Calculated properties

| compound | system | theory | remark | V_rel (q = 0) [Å^3] | strain derivative of the formation energy in charge state 0 under tensile biaxial strain in the (001) plane [meV/%] | strain derivative of the defect formation energy for uniaxial stress along [100] (tensile strain positive), charge state 0, minimum over defect orientations [meV/%] | maximum ∂E_form/∂ε over orientations, uniaxial tension along [100] with lateral relaxation, charge state 0 [meV/%] |
|---|---|---|---|---|---|---|---|
| hexagonal La2O3 | hafnium at the lanthanum position complexed with zirconium at the lanthanum position, ground-state configuration in each charge state | r²SCAN | not checked against measurements | -6.5 | 208 | -40 | 80 |